DFT results

initially bare α-Al2O3(1-102), after replacing 12.3 O per nm² by S, surface area of 1.22 nm² per cell by r2SCAN+rVV10 (remark: a rebuilt layer, which a real surface needn't reach) → ⟨q_Bader⟩ before modification, lifted surface Al bonded to 4 added S 2.58 e, final mean Bader charge on lifted surface Al with 4 bonds to added S 2.36 e